Calculated properties

According to LAK ΔSCF on r²SCAN geometries, an O atom (neighbours Ga at 1.86 Å (which has 4 O), Ga at 1.94 Å (4 O), Zn at 2.07 Å (5 O), In at 2.35 Å (6 O); 3.4 Å from the defect) at an O vacancy holding one H (charge -1; as H on metal; the missing O was bonded to 1 In and 2 Ga; nearest metals In at 1.8 Å, Ga at 1.8 Å, Ga at 2.4 Å, Ga at 3.2 Å and Ga at 3.3 Å) in amorphous phase of In-Ga-Zn-O with 1:4:1 cation stoichiometry (remark: not checked against measurements; a learned potential made the glass; metals trap two of the electrons, and in HSE06 such forms are almost never as stable as charge +1; without the cell's charged background, about 0.2 eV higher per unit of positive charge) has a core-level O 1s binding-energy shift (relative to its element's mean in the defect-free film) of -0.05 eV.
At the PBE0-D3(BJ)/SMD//B3LYP-D4 level, Si-Si bond cleavage in SiF3-SiH2SiH3 (a cluster model of silicon) by HF in aqueous solution (3 additional explicit H₂O, etchant at 1 mol L⁻¹, associative reaction path) (remark: this method missed its lab check) shows a Gibbs energy of the reactant complex relative to the separated reactants (25 °C) of 23.4 kJ/mol, a Gibbs energy of the first transition state relative to the separated reactants (Si-F forms and 2 H transfers, 25 °C) of 26.7 kJ/mol, a Gibbs energy of the intermediate relative to the separated reactants (adduct, 25 °C) of 4.8 kJ/mol, a Gibbs energy of the second transition state relative to the separated reactants (Si-Si breaks and H transfer, 25 °C) of 94.8 kJ/mol and a Gibbs energy of the product complex relative to the separated reactants (25 °C) of -71.9 kJ/mol.
According to rev-vdW-DF2, SiH3CH3(ads) → SiH2CH3(ads) + H(ads) on TiSi2(111) (C54 phase, Si termination, F precoverage 15.4 nm⁻²) (cell cross-section 1.36 nm^2) (remark: this method missed its lab check on clean surfaces' barriers; the layer has a lower arrangement that the search missed; the surface itself rearranges; counts from the reactant's rearranged layer; the top may be too high, as its layer is in a higher form than the reactant's; may include a further rebuilding of the surface; it binds differently on the clean surface; the clean surface's value is doubtful) has an energy of the transition state less that on the clean surface, both relative to the gas of 2.15 eV.
According to r²SCAN with a full core hole, an O atom (of a hydroxyl; neighbours In at 2.19 Å (which has 6 O), In at 2.20 Å (6 O), In at 2.32 Å (5 O); H at 1.005 Å; 1.01 Å from the defect) at interstitial H (charge +1; as a hydroxyl; nearest metals Ga at 2.6 Å, Zn at 2.6 Å, In at 2.7 Å, In at 2.7 Å and In at 2.7 Å) in amorphous phase of In-Ga-Zn-O with 2:3:1 cation stoichiometry (spectral broadening 1 eV, measured ZnO peak used as the energy calibration standard) (remark: not checked against measurements; a learned potential made the glass; the structure isn't a minimum in HSE06; includes a lasting rearrangement of the glass) has a peak cross-section of the O K-edge absorption (1st of 3 peaks) of 0.67 Mb, a peak cross-section of the O K-edge absorption (2nd of 3 peaks) of 1.45 Mb and a peak cross-section of the O K-edge absorption (3rd of 3 peaks) of 0.37 Mb.
At the TASK level, extra O atom at an interstitial site near the amorphous HfO2/amorphous Al2O3 interface (inside the amorphous Al2O3 film, 4.9 Å off interface 1, 0 state bonded to 2 aluminum and 1 oxygen, -2 state bonded to 3 aluminum) (remark: one site in one model; the defect moves or rebonds away from this site; not converged with the cell's size; its depth differs with its charge; the same calculation in HSE06 missed its lab check) shows a transition level above valence band of amorphous HfO2 (0/-2) of 1.37 eV.
According to BEEF-vdW on rev-vdW-DF2 geometries, an ordered monolayer of the phosphonic acid C11H25O3P (R-PO(OH)2 → RPO3H* + ½ H2, R = undecyl) on Al(111) (clean surface) (packing density 4.84 molecules/nm², 1 per supercell) (remark: not checked against measurements; a thicker slab binds a little more weakly) has a reaction energy per molecule (from the uncoated surface and the gas, negative if favourable) of -2.67 eV.
At the r2SCAN level, I at a vacancy trap on the Si sublattice of IrSi (Pnma) (I with 6 Ir and 4 Si neighbors) shows a Bader charge of I of 0.33 e and a Bader volume of I of 18.3 Å³.
According to HSE06 on r²SCAN geometries, an O atom (neighbours In at 2.05 Å (which has 5 O), In at 2.09 Å (5 O), In at 2.18 Å (5 O); 2.56 Å from the defect) at an O vacancy holding one H (charge +1; as H on metal; the missing O was bonded to 3 In and 1 Ga; nearest metals Ga at 1.8 Å, In at 2.2 Å, In at 2.5 Å, In at 2.8 Å and In at 3.6 Å) in amorphous In-Ga-Zn oxide (In:Ga:Zn = 10:1:1) (remark: such values missed their lab check; a learned potential made the glass; the structure isn't a minimum in HSE06) has a quadrupole coupling C_Q of ¹⁷O of 5.98 MHz and a field-gradient asymmetry η of 0.80.
At the G0W0@ωB97X-D3(BJ)//ωB97X-D3(BJ) level, gaseous Hf(vinyl)(OMe)3 (name: trimethoxo(vinyl)hafnium) (remark: not checked against measurements) shows a binding energy of occupied level 1 (counted from the highest, with levels of like energy grouped) of 9.5 eV, a binding energy of occupied level 2 (counted from the highest, with levels of like energy grouped) of 9.5 eV, a binding energy of occupied level 3 (counted from the highest, with levels of like energy grouped) of 10.2 eV, a binding energy of occupied level 4 (counted from the highest, with levels of like energy grouped) of 10.7 eV, a binding energy of occupied level 5 (counted from the highest, with levels of like energy grouped) of 11.2 eV and a binding energy of occupied level 6 (counted from the highest, with levels of like energy grouped) of 13.2 eV.
According to ωB97X-D3(BJ), gaseous GeH3SCH3 has a dipole moment of 1.50 D.
At the HSE06 ΔSCF on r²SCAN+rVV10 geometries level, an O atom (in C5H2F6O2; bonded to H and C; accepting an H bond from N, donating an H bond to O) of reacted hexafluoroacetylacetone (enol) (inserted into a surface Si-Si bond) on NH2- and H-passivated Si(100)-2×1 (one of each per dimer, NH2 lining one side of the row and H the other) (0.85 nm⁻² coverage) (remark: not checked against measurements; other products may be lower) shows a core-level O 1s binding-energy shift (relative to O bonded to H and C in gaseous Hhfac) of -2.53 eV.
At the PBEsol level, the surface step with line direction [010] on the (100) plane of Ni (Fm-3m) (no reconstruction, monolayer-high, from the (401) vicinal surface with 6.9 Å wide terraces) shows a lowering of the step energy by relaxation (per period) of 59 meV, a number of missing neighbours per period (within 2.94 Å, beyond the terraces') of 2, a step period of 3.46 Å and a step height of 1.73 Å.